| crystal | symmetry | method | μe in the photovoltaic cell [cm²/Vs] | hole drift mobility in the PV cell [cm²/Vs] |
|---|---|---|---|---|
| defect chalcopyrite CdGa2S4 | I-4 | AMSET (on r2SCAN's bands) | 142.5 | 9.5 |